crystal & functional & remark & bond-breaking enthalpy at 298 K [kJ/mol] & Δ$_r$G (298 K, 1 bar) [kJ/mol] & Δ$_r$G (500 K, 1 bar) [kJ/mol] & Δ$_r$G (700 K, 1 bar) [kJ/mol] \\
\hline
the gas-phase reaction Hf(SiH3)(NMe2)3 → Hf(NMe2)3 + SiH3 & ωB97M-V//PBE0-D3(BJ) & not checked against measurements & 307.1 & 258 & 224 & 190 \\